compound	symmetry	functional	theoretical band gap [eV]
Ag5Se2S	Imm2	r²SCAN	0.00
CaAgTeF	P4/nmm	HSE	2.17